First-principles data

With r2SCAN+rVV10, with faces that a learned potential relaxed and DFT didn't, we obtain for Ni3La2 in Cmce, no. 64 a nanoparticle formation energy ΔEf at a size of 5 nm, using slab models relaxed only with a machine-learned interatomic potential of -0.082 eV atom⁻¹.

Calculations on K2TeSe2 in Cmc21, no. 36 with r2SCAN+rVV10, with faces that a learned potential relaxed and DFT didn't yield a nanoparticle formation energy ΔEf at a size of 5 nm, using slab models relaxed only with a machine-learned interatomic potential of -0.905 eV atom⁻¹.